First-principles data

| Crystal | Space group | Theory | Density of states within about 0.2 eV of the Fermi level [states/eV per atom] | Mean Fermi velocity [10⁵ m/s] |
|---|---|---|---|---|
| beta-tin elemental silicon | I4_1/amd, tetragonal | r2SCAN | 0.333 | 13.38 |